Calculated properties

| crystal | space group | theory | remark | energy of mixing from PbCd2SeTe2 and PbHg2SeTe2 in the Cm structure [meV/atom] |
|---|---|---|---|---|
| PbCdHgSeTe₂ | Cm | PET-MAD-S 1.6 (machine-learned potential) | doubtful: the cell and its end members may not have kept one structure | 2.084 |